Simulation summary

Ge2Ga2Te5 (P-3m1) by LDA (remark: doubtful: it includes the strain energy of another functional's geometry) → formation energy -0.12 eV/atom
Li2GeMoS6 (R-3) by LDA (remark: doubtful: it includes the strain energy of another functional's geometry) → formation energy -0.60 eV/atom
hafnium zirconium chromium nitride (HfZrCrN3) (P3m1) by GGA-PBEsol → formation energy -1.48 eV/atom
ilmenite-type zinc metasilicate (R-3) by RPBE (remark: doubtful: it includes the strain energy of another functional's geometry) → formation energy -1.93 eV/atom [expt.: ZnSiO3 (phase not stated): formation enthalpy = -1260 kJ/mol (298 K)]
SnHfSi2O8 (Imm2) by GGA-PBE (remark: doubtful: it includes the strain energy of another functional's geometry) → formation energy -2.52 eV/atom
calcium hafnium tin oxide (Ca2HfSnO6) (Amm2) by BLYP → formation energy -2.79 eV/atom
AuAg2CuIn (R3m) by r²SCAN → formation energy 0.07 eV/atom
lithium aluminum tin oxide (LiAlSn2O6) (P4/mmm) by GGA-PBEsol → formation energy -1.37 eV/atom